Simulation summary

formula  system  theory  remark  result
NH-precovered Mo(110) (9.1 NH per nm²) with adsorbed Mo(C6H6)2  slab cell with a surface area of 1.75 nm²  r2SCAN+rVV10//rev-vdW-DF2  the same calculation in rev-vdW-DF2 missed its lab check on clean surfaces; the layer rearranges into a higher form than its reference, and a lower one may exist  adsorption energy, with more negative values meaning stronger binding -1.71 eV; shift in adsorption energy vs. the clean surface (positive if weaker) 0.56 eV
otherwise clean Si(001)-2×1 at ε∥ = +3.0%  reaction Cl* + H* → HCl(g) (recombinative desorption) at neighbouring atoms of two dimers in one row (Si-Cl and Si-H), in-plane supercell area 2.51 nm²  transition-state theory on RPBE//r2SCAN+rVV10  r2SCAN+rVV10 missed its lab check on barriers; a bare dimer is flat rather than buckled in some state; a lower path may exist; on this stretched face a flat dimer may be lower; the products lie above the transition state; the saddle may be that of another motion  base-10 logarithm of the barrier-crossing rate constant in s⁻¹ at 400 °C -2.4; base-10 logarithm of the barrier-crossing rate constant in s⁻¹ at 600 °C 1.3; base-10 logarithm of the barrier-crossing rate constant in s⁻¹ at 800 °C 3.7; base-10 logarithm of the barrier-crossing rate constant in s⁻¹ at 1000 °C 5.3